Relaxed structures from a DFT study of an O vacancy near the interface of amorphous Al2O3 on bixbyite In2O3(001)

They can include metastable forms and reference structures, such as a clean host or a free molecule. Learned potentials proposed many of the starting structures, and made any amorphous part.

A periodic cell (Al44In48O137, charge +1, net moment 1 μB), relaxed in r2SCAN:
229
Lattice="10.1571 0 0 0 10.1571 0 0 0 26.5713" pbc="T T T"
O 9.521 3.209 0.051
O 6.496 4.003 0.148
O 1.935 4.583 0.326
O 3.824 9.408 0.312
In 2.602 7.734 0.969
In 0.034 4.946 1.119
In 0.17 9.809 1.11
In 7.815 2.67 1.181
In 2.678 2.79 1.237
In 5.285 5.397 1.226
In 7.569 7.719 1.161
In 5.223 0.525 1.257
O 9.267 1.221 2.115
O 6.267 9.068 2.13
O 4.168 4.003 2.244
O 1.135 6.437 2.164
O 3.957 6.763 2.31
O 1.682 9.144 2.424
O 3.615 1.311 2.541
O 8.701 4.124 2.516
O 6.736 6.304 2.519
O 9.033 8.635 2.478
O 6.448 1.701 2.636
O 1.329 3.613 2.682
In 7.782 0.101 3.345
In 2.615 5.227 3.323
In 9.941 2.663 3.709
In 0.441 7.75 3.685
In 5.476 7.731 3.669
In 4.878 2.659 3.777
In 2.628 0.141 4.005
In 7.748 5.215 4.079
O 1.318 1.693 4.844
O 6.408 3.66 4.837
O 9.067 6.797 4.816
O 3.968 8.706 4.753
O 8.707 1.255 4.882
O 3.621 4.128 4.914
O 1.699 6.342 4.892
O 6.75 9.168 4.856
O 6.283 6.426 5.242
O 1.22 9.101 5.223
O 4.063 1.319 5.282
O 9.176 4.022 5.279
In 0.126 0.49 6.239
In 2.658 2.698 6.238
In 7.748 2.687 6.245
In 5.189 4.887 6.249
In 0.129 5.574 6.239
In 2.647 7.766 6.226
In 7.723 7.769 6.222
In 5.201 9.957 6.212
O 6.308 1.355 7.188
O 1.246 4.044 7.221
O 4.077 6.434 7.207
O 9.156 9.113 7.182
O 3.619 9.2 7.546
O 1.695 1.276 7.591
O 6.777 4.126 7.569
O 8.71 6.36 7.563
O 6.388 8.747 7.63
O 9.094 1.725 7.655
O 4.001 3.656 7.683
O 1.317 6.811 7.659
In 7.73 0.163 8.407
In 2.667 5.242 8.445
In 0.482 2.701 8.772
In 5.559 2.71 8.785
In 4.846 7.792 8.755
In 9.934 7.789 8.765
In 2.669 0.171 9.108
In 7.754 5.252 9.099
O 6.406 6.837 9.844
O 6.787 1.292 9.947
O 4.005 1.742 9.94
O 9.111 3.678 9.877
O 1.317 8.766 9.89
O 8.71 9.223 9.943
O 1.704 4.133 9.999
O 3.625 6.384 9.976
O 6.361 4.074 10.32
O 9.184 6.444 10.34
O 4.082 9.161 10.319
O 1.246 1.374 10.365
In 5.193 0.543 11.319
In 2.671 2.694 11.349
In 7.79 2.727 11.279
In 0.14 4.896 11.306
In 5.251 5.627 11.288
In 2.675 7.832 11.295
In 7.721 7.803 11.28
In 0.111 10.007 11.299
O 4.133 4.055 12.177
O 6.278 9.149 12.236
O 1.237 6.445 12.34
O 9.189 1.39 12.382
O 6.428 1.831 12.625
O 6.807 6.382 12.621
O 9.09 8.78 12.649
O 8.771 4.133 12.662
O 4.027 6.905 12.695
O 1.679 9.209 12.661
O 1.378 3.669 12.783
O 3.626 1.335 12.86
In 7.679 0.157 13.414
In 2.742 5.294 13.385
In 4.944 2.788 13.824
In 0.404 7.759 13.789
In 10.003 2.751 13.93
In 5.513 7.781 13.927
In 7.904 5.343 14.162
In 2.558 0.094 14.264
O 3.942 4.371 14.829
O 8.948 7.004 14.909
O 6.976 9.005 14.876
O 4.157 9.104 15.023
O 1.097 1.451 15.117
O 6.757 3.617 15.056
O 8.706 1.151 15.194
O 5.817 1.319 15.184
O 2.102 6.3 15.237
O 6.148 6.214 15.277
O 9.389 4.184 15.386
O 1.117 8.934 15.436
Al 7.288 2.05 15.765
Al 7.992 8.107 15.925
Al 4.785 0.234 16.064
Al 10.148 0.209 16.101
Al 5.998 4.756 16.203
Al 3.118 4.999 16.283
O 3.374 1.243 16.36
O 1.681 3.93 16.475
Al 1.724 7.393 16.619
Al 0.125 4.825 16.746
Al 1.92 2.134 16.765
O 9.129 9.088 16.917
O 4.656 4.093 17.151
O 0.208 6.548 17.256
O 7.037 7.663 17.342
O 7.461 4.911 17.358
O 7.395 2.115 17.538
O 5.681 10.027 17.509
O 0.614 1.125 17.555
O 3.088 6.296 17.552
O 1.452 8.594 17.969
Al 9.856 8.133 18.319
Al 8.053 3.548 18.378
O 9.819 4.01 18.378
Al 7.453 6.339 18.364
Al 5.891 8.489 18.445
O 2.433 2.808 18.559
Al 4.162 3.199 18.576
Al 6.612 0.89 18.679
O 4.224 8.249 18.954
Al 3.863 6.425 19.222
O 5.936 6.494 19.237
Al 0.751 0.716 19.284
Al 2.591 8.745 19.265
O 5.069 1.818 19.373
O 8.759 6.977 19.413
Al 1.103 3.601 19.47
O 6.859 9.448 19.557
O 9.76 9.51 19.631
O 6.953 3.913 19.69
O 4.222 4.593 19.654
O 2.456 0.264 19.766
O 7.753 1.458 20.053
O 2.223 7.237 20.072
O 0.309 2.186 20.225
O 1.845 4.723 20.648
Al 5.963 5.241 20.561
Al 4.037 0.859 20.706
Al 8.247 9.861 20.669
Al 6.494 2.554 20.897
O 4.355 6.265 21.244
Al 8.472 6.839 21.22
Al 3.679 4.465 21.439
Al 1.501 6.352 21.389
Al 9.28 2.285 21.611
O 5.563 1.184 21.733
O 5.427 3.9 21.724
O 7.251 5.713 21.685
O 3.757 9.414 21.749
O 7.834 8.413 21.793
O 9.972 6.186 21.926
O 9.187 0.547 22.042
O 7.755 2.97 22.1
Al 3.99 7.679 22.246
O 0.162 3.424 22.578
O 2.34 7.233 22.73
O 1.506 1.032 22.946
O 2.922 4.154 22.967
Al 2.966 0.043 23.133
Al 1.765 2.848 23.089
Al 6.885 4.208 23.106
Al 0.009 0.079 23.43
Al 9.903 5.011 23.366
Al 6.913 8.316 23.362
Al 5.726 1.191 23.491
O 5.198 7.751 23.535
O 0.09 8.553 23.922
O 6.887 10.033 23.995
O 4.104 0.92 24.122
O 8.39 4.701 24.138
O 6.134 2.744 24.167
O 6.074 5.39 24.15
O 7.933 7.383 24.424
O 0.901 5.816 24.46
Al 1.726 7.654 24.472
O 2.488 9.313 24.534
O 9.465 1.041 24.8
O 1.584 3.116 24.807
Al 4.827 6.356 24.93
Al 2.361 4.853 25.207
Al 7.459 5.804 25.259
O 3.109 6.764 25.337
Al 7.892 0.349 25.407
Al 9.422 7.789 25.404
O 4.157 4.597 25.549
Al 5.277 3.22 25.641
Al 3.181 0.416 25.733
Al 0.388 2.201 25.692
O 6.028 6.731 26.288
O 0.88 8.037 26.27
O 8.594 9.147 26.325
O 4.172 1.959 26.435
O 6.88 1.176 26.517
O 8.78 6.339 26.524
O 1.541 1.087 26.557

A periodic cell (Al44In48O137, charge +2), relaxed in r2SCAN:
229
Lattice="10.1571 0 0 0 10.1571 0 0 0 26.5713" pbc="T T T"
O 6.949 4.318 0.088
O 2.199 5.152 0.258
O 3.609 9.021 0.479
In 2.825 2.895 0.895
In 0.15 4.9 0.989
In 5.028 0.423 1.115
In 2.422 7.391 1.075
In 7.951 2.712 1.172
In 5.314 5.416 1.226
In 7.573 7.762 1.172
In 0.076 9.896 1.16
O 6.191 9.1 2.042
O 9.217 1.292 2.131
O 4.255 3.934 2.112
O 0.977 6.358 2.283
O 3.556 1.324 2.37
O 6.403 1.689 2.432
O 1.403 3.555 2.388
O 3.932 6.635 2.427
O 1.568 9.105 2.428
O 8.801 4.152 2.475
O 6.75 6.329 2.496
O 8.964 8.704 2.494
In 7.69 0.16 3.327
In 2.581 5.142 3.335
In 4.887 2.62 3.67
In 10.006 2.703 3.654
In 5.439 7.721 3.651
In 0.383 7.779 3.728
In 2.61 0.134 3.91
In 7.771 5.215 4.04
O 3.937 8.713 4.713
O 8.706 1.272 4.835
O 1.332 1.716 4.772
O 6.419 3.638 4.751
O 3.632 4.073 4.838
O 9.039 6.801 4.819
O 6.711 9.163 4.806
O 1.691 6.319 4.895
O 4.063 1.3 5.168
O 9.203 4.025 5.229
O 6.279 6.412 5.205
O 1.222 9.12 5.218
In 0.116 0.5 6.201
In 2.678 2.672 6.204
In 7.752 2.688 6.199
In 5.194 4.87 6.198
In 0.129 5.571 6.24
In 2.642 7.762 6.204
In 7.7 7.766 6.207
In 5.179 9.96 6.179
O 6.3 1.356 7.143
O 1.265 4.032 7.186
O 4.083 6.422 7.174
O 9.144 9.114 7.151
O 1.702 1.268 7.543
O 6.787 4.125 7.521
O 8.707 6.359 7.545
O 3.619 9.197 7.519
O 9.097 1.731 7.615
O 4.016 3.645 7.627
O 6.377 8.752 7.593
O 1.32 6.809 7.652
In 7.729 0.165 8.374
In 2.679 5.238 8.418
In 0.488 2.7 8.738
In 4.847 7.789 8.73
In 9.931 7.79 8.747
In 5.575 2.714 8.757
In 2.672 0.171 9.083
In 7.758 5.248 9.079
O 6.413 6.848 9.823
O 6.803 1.298 9.915
O 4.019 1.745 9.907
O 9.121 3.672 9.854
O 1.318 8.768 9.871
O 8.705 9.224 9.922
O 1.71 4.135 9.969
O 3.635 6.384 9.962
O 1.251 1.371 10.327
O 6.374 4.079 10.298
O 9.185 6.442 10.32
O 4.088 9.165 10.297
In 5.217 0.545 11.29
In 2.68 2.7 11.308
In 7.819 2.728 11.271
In 0.145 4.893 11.285
In 5.273 5.65 11.276
In 2.677 7.83 11.269
In 7.723 7.802 11.269
In 0.105 10.006 11.271
O 4.134 4.087 12.134
O 1.236 6.446 12.319
O 6.279 9.157 12.251
O 9.228 1.385 12.393
O 6.457 1.826 12.596
O 6.812 6.393 12.618
O 9.096 8.764 12.636
O 1.659 9.19 12.642
O 8.807 4.132 12.661
O 4.03 6.957 12.716
O 3.629 1.351 12.818
O 1.399 3.653 12.763
In 7.711 0.136 13.424
In 2.739 5.31 13.356
In 4.961 2.839 13.748
In 0.391 7.739 13.801
In 10.068 2.747 13.955
In 5.512 7.832 13.953
In 7.937 5.366 14.145
In 2.541 0.088 14.177
O 3.887 4.344 14.8
O 6.734 3.715 14.936
O 7.001 8.992 14.9
O 8.957 6.997 14.958
O 5.814 1.403 15.128
O 8.774 1.186 15.175
O 2.084 6.342 15.2
O 4.098 9.319 15.167
O 1.256 1.457 15.257
O 6.145 6.295 15.303
O 9.432 4.151 15.409
O 1.103 8.943 15.453
Al 7.326 2.157 15.625
Al 7.942 8.047 16.005
Al 0.023 0.205 16.179
Al 4.796 0.448 16.168
Al 6.058 4.809 16.21
Al 3.123 5.053 16.232
O 1.704 3.999 16.582
Al 1.71 7.442 16.593
Al 0.087 4.816 16.833
O 3.635 1.647 16.887
Al 1.924 2.2 16.917
O 9.122 9.075 16.958
O 4.655 4.282 17.198
O 7.314 2.302 17.344
O 7.538 4.931 17.27
O 0.245 6.554 17.308
O 3.165 6.452 17.443
O 5.904 10.064 17.401
O 7.058 7.59 17.492
O 0.639 1.111 17.666
O 1.492 8.571 18.023
Al 9.843 8.09 18.332
Al 4.103 3.033 18.413
Al 6.713 1.057 18.518
Al 8.049 3.522 18.489
O 9.843 4.021 18.49
Al 7.299 6.152 18.534
Al 6.002 8.614 18.487
O 2.347 2.844 18.715
Al 3.842 6.126 19.041
O 4.41 9.01 19.224
O 5.109 1.79 19.303
O 5.623 6.678 19.293
Al 2.659 8.745 19.29
Al 0.806 0.746 19.433
O 8.688 6.968 19.472
O 7.026 9.677 19.541
O 7.759 2.032 19.632
Al 1.068 3.592 19.648
O 7.085 4.573 19.608
O 4.188 4.489 19.709
O 9.847 9.463 19.695
O 2.452 0.232 19.937
O 2.516 7.087 19.988
Al 4.432 0.313 20.365
O 0.34 2.191 20.447
Al 5.814 5.326 20.663
Al 8.366 9.672 20.693
Al 6.604 2.568 20.866
O 1.908 4.593 20.955
Al 8.481 6.687 21.242
Al 1.551 6.309 21.331
O 5.826 1.028 21.507
O 4.365 6.064 21.603
O 5.492 3.782 21.683
Al 3.678 4.381 21.734
O 7.936 8.313 21.805
O 3.916 9.352 21.802
O 7.962 3.145 21.926
O 7.108 5.803 21.857
O 9.997 5.986 21.86
O 8.979 0.547 22.007
Al 9.511 2.275 21.965
Al 3.988 7.629 22.306
O 2.251 7.316 22.596
O 1.331 0.695 22.82
Al 2.888 0.043 23.004
Al 6.992 4.287 23.009
Al 5.781 1.139 23.249
O 0.142 3.14 23.323
Al 7.009 8.299 23.345
Al 10.041 10.097 23.342
O 3.252 4.046 23.434
Al 9.976 4.882 23.412
O 4.023 1.322 23.479
O 5.335 7.733 23.474
O 6.371 2.653 23.92
O 0.057 8.459 23.908
O 6.785 9.989 23.992
O 8.394 4.802 24.112
O 6.028 5.141 24.372
O 0.972 5.773 24.376
Al 1.743 7.574 24.369
O 2.735 9.164 24.41
O 7.883 7.369 24.513
O 9.288 1.012 24.599
Al 3.518 2.617 24.605
Al 5.058 6.57 24.799
O 3.331 6.529 24.916
Al 2.447 4.927 25.032
Al 0.318 2.283 25.186
Al 7.801 0.442 25.349
O 1.933 3.078 25.324
Al 7.545 5.739 25.41
Al 9.423 7.834 25.426
Al 6.057 3.32 25.505
O 4.37 3.684 25.818
Al 2.675 10.022 25.964
O 3.763 1.294 26.071
O 1.002 7.952 26.122
O 1.16 0.779 26.28
O 6.773 1.568 26.268
O 6.005 6.781 26.314
O 8.531 9.243 26.317
O 9.613 3.218 26.424
O 8.868 6.419 26.561

A periodic cell (Al44In48O137, charge +2), relaxed in r2SCAN:
229
Lattice="10.1571 0 0 0 10.1571 0 0 0 26.5713" pbc="T T T"
O 7 4.368 0.116
O 2.236 5.212 0.267
O 3.655 9.046 0.444
In 2.864 2.917 0.908
In 0.191 4.938 0.999
In 5.058 0.43 1.127
In 2.465 7.422 1.07
In 8.015 2.751 1.216
In 5.345 5.446 1.227
In 7.627 7.782 1.194
In 0.146 9.928 1.17
O 4.287 3.967 2.132
O 6.235 9.122 2.053
O 9.272 1.315 2.15
O 1.015 6.393 2.289
O 3.589 1.346 2.366
O 6.443 1.713 2.45
O 1.442 3.586 2.398
O 3.968 6.667 2.431
O 1.622 9.123 2.439
O 8.852 4.191 2.502
O 6.786 6.35 2.51
O 9.013 8.735 2.512
In 7.73 0.18 3.341
In 2.621 5.17 3.343
In 4.919 2.642 3.68
In 10.051 2.73 3.676
In 5.475 7.74 3.663
In 0.416 7.798 3.741
In 2.646 0.151 3.925
In 7.797 5.234 4.061
O 3.967 8.725 4.726
O 8.74 1.292 4.849
O 1.365 1.729 4.786
O 6.448 3.655 4.767
O 9.069 6.818 4.833
O 6.743 9.179 4.817
O 3.658 4.088 4.853
O 1.718 6.332 4.906
O 4.093 1.314 5.173
O 9.229 4.038 5.25
O 6.303 6.426 5.22
O 1.252 9.137 5.23
In 0.139 0.51 6.216
In 2.702 2.684 6.219
In 7.776 2.698 6.215
In 5.217 4.882 6.215
In 2.666 7.772 6.218
In 7.724 7.777 6.221
In 5.202 9.967 6.19
In 0.153 5.584 6.255
O 6.32 1.362 7.152
O 1.283 4.039 7.208
O 4.099 6.426 7.186
O 9.166 9.122 7.159
O 6.801 4.125 7.538
O 3.638 9.208 7.531
O 1.722 1.279 7.559
O 9.115 1.737 7.632
O 4.033 3.65 7.642
O 8.723 6.362 7.559
O 6.393 8.756 7.606
O 1.338 6.817 7.664
In 7.747 0.168 8.387
In 2.689 5.237 8.436
In 4.86 7.79 8.743
In 0.504 2.705 8.761
In 5.58 2.706 8.768
In 9.942 7.791 8.759
In 2.68 0.173 9.099
In 7.769 5.245 9.093
O 6.417 6.829 9.829
O 6.803 1.292 9.923
O 4.019 1.752 9.938
O 9.128 3.673 9.873
O 1.328 8.769 9.88
O 8.716 9.217 9.925
O 1.724 4.128 10.003
O 3.641 6.379 9.968
O 1.258 1.372 10.347
O 6.368 4.065 10.312
O 9.195 6.436 10.337
O 4.088 9.159 10.307
In 5.209 0.536 11.302
In 7.815 2.717 11.275
In 0.157 4.89 11.311
In 5.257 5.621 11.279
In 2.675 7.828 11.286
In 7.726 7.788 11.27
In 0.116 10.001 11.285
In 2.674 2.685 11.36
O 4.129 4.066 12.219
O 6.288 9.14 12.215
O 1.25 6.437 12.332
O 9.213 1.38 12.377
O 6.444 1.813 12.608
O 6.798 6.36 12.617
O 9.088 8.769 12.632
O 8.811 4.113 12.672
O 4.022 6.907 12.694
O 1.669 9.198 12.66
O 1.415 3.658 12.832
O 3.616 1.337 12.871
In 7.697 0.135 13.413
In 2.757 5.309 13.419
In 4.953 2.792 13.787
In 0.383 7.74 13.778
In 5.509 7.794 13.897
In 10.035 2.709 13.955
In 7.918 5.319 14.156
In 2.527 0.071 14.273
O 4.12 4.518 14.915
O 8.928 6.977 14.878
O 6.942 9.009 14.871
O 6.707 3.683 14.966
O 4.158 9.136 14.998
O 8.685 1.146 15.169
O 1.083 1.377 15.184
O 5.801 1.385 15.184
O 2.002 6.196 15.236
O 6.244 6.335 15.349
O 9.327 4.054 15.46
O 1.103 8.866 15.46
Al 7.307 2.142 15.678
Al 7.862 7.986 15.906
Al 4.783 0.265 16.034
Al 10.101 0.153 16.14
Al 5.836 4.782 16.103
Al 3.07 4.932 16.312
O 3.371 1.218 16.464
O 1.673 3.834 16.49
Al 1.601 7.325 16.609
Al 0.108 4.727 16.785
Al 1.889 2.052 16.883
O 9.042 9.013 16.857
O 0.11 6.452 17.24
O 4.608 4.08 17.251
O 7.378 4.927 17.33
O 7.343 2.225 17.436
O 5.75 10.03 17.446
O 3.037 6.269 17.5
O 6.988 7.699 17.46
O 0.54 1.067 17.638
O 1.291 8.46 18.004
Al 8.044 3.594 18.343
Al 9.695 8.073 18.291
Al 7.294 6.284 18.406
Al 5.754 8.516 18.412
Al 6.566 1.026 18.517
O 9.831 3.963 18.455
O 2.39 2.792 18.671
Al 4.121 3.173 18.694
O 4.087 8.29 18.883
Al 3.804 6.37 19.125
O 5.756 6.484 19.276
Al 2.422 8.666 19.293
Al 0.563 0.655 19.41
O 5.041 1.721 19.384
O 8.639 6.896 19.428
Al 1.096 3.535 19.645
O 9.481 9.465 19.583
O 6.936 3.977 19.667
O 7.745 1.43 19.814
O 4.149 4.575 19.802
O 6.364 9.525 19.787
O 2.097 0.037 19.973
O 2.266 7.02 20.009
O 0.294 2.178 20.426
Al 4.988 0.259 20.581
Al 5.835 5.213 20.61
Al 8.117 9.943 20.694
Al 6.803 2.617 20.878
O 1.879 4.539 21.024
Al 8.45 6.791 21.227
Al 1.498 6.279 21.393
O 4.396 6.145 21.548
O 6.084 1.096 21.689
O 7.157 5.741 21.728
O 4.008 9.411 21.713
O 5.505 3.781 21.766
Al 3.703 4.447 21.787
O 7.839 8.408 21.775
O 9.95 6.053 21.896
Al 9.625 2.272 22.036
O 8.082 3.166 21.978
O 9.04 0.552 22.057
Al 4.019 7.671 22.31
O 2.292 7.337 22.598
Al 2.925 0.141 22.925
O 1.359 0.813 22.875
Al 7.007 4.331 23.025
Al 5.854 1.231 23.39
O 4.077 1.405 23.44
O 0.202 3.193 23.395
Al 9.973 4.929 23.428
Al 7.025 8.386 23.372
Al 10.093 10.125 23.362
O 3.287 4.137 23.494
O 5.346 7.821 23.488
O 0.11 8.489 23.909
O 6.45 2.737 24.004
O 8.404 4.851 24.128
O 6.811 10.042 24.097
O 6.054 5.26 24.344
O 2.79 9.233 24.334
O 0.99 5.825 24.374
Al 1.788 7.631 24.358
O 7.922 7.435 24.508
O 9.351 1.04 24.641
Al 3.578 2.681 24.627
Al 5.081 6.649 24.816
O 3.353 6.598 24.939
Al 2.461 4.993 25.042
Al 0.378 2.331 25.196
Al 7.88 0.473 25.409
O 1.998 3.125 25.37
Al 7.551 5.798 25.404
Al 9.472 7.864 25.428
Al 6.127 3.285 25.616
O 4.45 3.708 25.869
Al 2.74 10.057 25.919
O 3.854 1.311 26.03
O 1.058 8.012 26.116
O 1.242 0.822 26.3
O 6.841 1.603 26.317
O 6.042 6.833 26.331
O 9.665 3.249 26.448
O 8.6 9.269 26.351
O 8.905 6.458 26.556

A periodic cell (Al44In48O137, charge +2), relaxed in r2SCAN:
229
Lattice="10.1571 0 0 0 10.1571 0 0 0 26.5713" pbc="T T T"
O 6.356 3.934 0.127
O 1.889 4.43 0.313
O 3.813 9.397 0.32
In 2.617 7.716 0.963
In 7.786 2.647 1.133
In 0.014 4.897 1.141
In 0.157 9.796 1.083
In 5.22 0.508 1.242
In 7.564 7.707 1.151
In 2.649 2.7 1.272
In 5.327 5.374 1.304
O 9.258 1.209 2.091
O 1.149 6.397 2.136
O 6.263 9.049 2.122
O 4.137 3.975 2.228
O 3.967 6.743 2.333
O 1.674 9.13 2.402
O 3.62 1.277 2.547
O 8.664 4.089 2.492
O 6.765 6.302 2.532
O 9.034 8.618 2.459
O 6.441 1.688 2.621
O 1.308 3.594 2.69
In 7.782 0.091 3.328
In 2.613 5.205 3.326
In 9.925 2.635 3.703
In 0.449 7.734 3.661
In 5.479 7.732 3.678
In 4.886 2.646 3.774
In 2.624 0.122 4.008
In 7.764 5.205 4.086
O 1.322 1.685 4.839
O 6.413 3.657 4.832
O 9.078 6.792 4.808
O 3.973 8.707 4.757
O 6.756 9.168 4.849
O 8.704 1.243 4.875
O 3.633 4.123 4.909
O 1.705 6.34 4.881
O 6.296 6.426 5.242
O 1.218 9.089 5.211
O 4.067 1.317 5.278
O 9.189 4.017 5.269
In 0.136 0.489 6.233
In 2.667 2.699 6.232
In 7.756 2.689 6.24
In 5.199 4.889 6.245
In 0.142 5.575 6.232
In 2.654 7.767 6.221
In 7.737 7.774 6.213
In 5.212 9.965 6.208
O 6.315 1.366 7.19
O 1.263 4.051 7.219
O 4.092 6.442 7.207
O 9.166 9.119 7.179
O 3.63 9.208 7.542
O 1.706 1.283 7.588
O 9.108 1.736 7.649
O 6.796 4.138 7.567
O 8.729 6.369 7.558
O 6.404 8.759 7.622
O 4.015 3.665 7.68
O 1.333 6.815 7.657
In 7.741 0.178 8.397
In 2.687 5.254 8.44
In 4.861 7.809 8.744
In 0.498 2.715 8.763
In 5.585 2.736 8.784
In 9.953 7.802 8.754
In 2.695 0.193 9.1
In 7.777 5.27 9.094
O 6.428 6.865 9.838
O 6.823 1.32 9.948
O 4.033 1.77 9.939
O 9.141 3.702 9.879
O 1.333 8.788 9.879
O 8.725 9.245 9.936
O 1.724 4.16 10.002
O 3.648 6.402 9.985
O 6.392 4.102 10.329
O 9.208 6.468 10.341
O 4.104 9.187 10.316
O 1.276 1.402 10.362
In 5.23 0.574 11.3
In 2.701 2.734 11.335
In 7.835 2.761 11.28
In 0.169 4.924 11.306
In 5.287 5.672 11.286
In 7.739 7.831 11.268
In 2.691 7.85 11.273
In 0.12 10.038 11.266
O 4.158 4.113 12.166
O 6.298 9.189 12.244
O 9.249 1.426 12.402
O 1.257 6.471 12.363
O 6.475 1.864 12.622
O 6.833 6.424 12.622
O 9.104 8.812 12.639
O 1.676 9.223 12.631
O 8.827 4.162 12.681
O 4.045 6.99 12.725
O 3.669 1.387 12.848
O 1.43 3.696 12.801
In 7.726 0.198 13.404
In 2.776 5.345 13.397
In 5.003 2.872 13.78
In 0.395 7.793 13.784
In 5.537 7.863 13.932
In 10.079 2.788 13.963
In 2.568 0.109 14.16
In 7.951 5.394 14.152
O 3.993 4.43 14.821
O 8.966 7.044 14.944
O 7.002 9.067 14.868
O 6.824 3.714 15.036
O 8.803 1.214 15.194
O 1.287 1.49 15.213
O 5.851 1.461 15.194
O 4.124 9.343 15.162
O 6.176 6.307 15.271
O 2.196 6.367 15.272
O 9.454 4.213 15.428
O 1.131 8.967 15.428
Al 7.372 2.145 15.746
Al 7.968 8.137 15.944
Al 0.046 0.225 16.132
Al 4.81 0.471 16.16
Al 6.014 4.833 16.176
Al 3.194 5.081 16.298
O 1.752 4.02 16.54
Al 1.765 7.471 16.616
Al 0.178 4.877 16.792
O 3.647 1.645 16.888
Al 1.937 2.217 16.882
O 9.138 9.104 16.927
O 4.684 4.208 17.146
O 0.281 6.602 17.288
O 7.448 5.001 17.366
O 6.971 7.711 17.357
O 5.888 10.132 17.419
O 7.504 2.209 17.517
O 0.652 1.12 17.589
O 3.201 6.442 17.584
O 1.502 8.642 17.986
Al 4.13 2.961 18.343
Al 9.865 8.143 18.317
Al 8.076 3.658 18.379
O 9.839 4.084 18.42
Al 7.319 6.393 18.404
Al 5.91 8.651 18.423
Al 6.777 0.961 18.637
O 2.353 2.835 18.654
O 5.745 6.546 19.247
O 4.373 8.972 19.248
Al 0.788 0.725 19.33
O 5.178 1.766 19.347
Al 3.832 6.164 19.256
Al 2.627 8.787 19.287
O 8.689 6.991 19.395
O 6.969 9.504 19.515
Al 1.064 3.612 19.56
O 4.218 4.398 19.564
O 6.97 3.95 19.696
O 9.808 9.479 19.656
O 2.432 0.273 19.907
O 7.834 1.5 20.069
O 2.407 7.234 20.061
O 0.273 2.171 20.234
Al 4.313 0.332 20.445
Al 5.941 5.199 20.598
O 1.858 4.777 20.687
Al 8.284 9.818 20.68
Al 6.413 2.507 20.855
Al 8.456 6.823 21.206
Al 3.661 4.192 21.269
O 4.304 6.064 21.268
Al 1.515 6.388 21.363
Al 9.139 2.219 21.508
O 5.53 1.045 21.657
O 5.423 3.843 21.719
O 7.222 5.727 21.679
O 7.807 8.384 21.786
O 3.78 9.271 21.797
O 9.977 6.183 21.877
O 9.127 0.503 22.049
O 3.009 2.808 22.014
O 7.664 2.897 22.103
Al 3.995 7.537 22.234
O 0.077 3.369 22.478
O 2.351 7.134 22.756
O 1.432 0.8 22.913
Al 1.604 2.577 22.918
Al 6.852 4.108 23.132
Al 2.95 10.077 23.128
Al 9.883 4.945 23.301
Al 5.676 1.115 23.429
Al 6.879 8.255 23.355
Al 10.091 10.132 23.421
O 5.18 7.628 23.532
O 0.07 8.46 23.917
O 6.846 9.971 23.979
O 4.074 0.835 24.097
O 6.098 2.652 24.145
O 8.388 4.656 24.112
O 6.078 5.31 24.167
O 0.921 5.723 24.391
O 7.902 7.343 24.426
Al 1.713 7.599 24.513
O 1.561 3.096 24.604
O 2.498 9.221 24.559
O 9.441 0.997 24.776
Al 4.785 6.26 24.911
O 4.007 4.476 25.15
Al 2.259 4.801 25.247
Al 7.449 5.763 25.239
Al 7.859 0.317 25.381
O 3.077 6.705 25.442
Al 9.388 7.753 25.407
Al 0.384 2.203 25.616
Al 5.171 3.18 25.556
Al 3.174 0.377 25.708
O 5.976 6.645 26.286
O 0.847 7.972 26.265
O 8.572 9.118 26.306
O 4.126 1.931 26.409
O 1.522 1.084 26.499
O 6.87 1.129 26.515
O 8.753 6.294 26.517
O 9.501 3.194 26.566
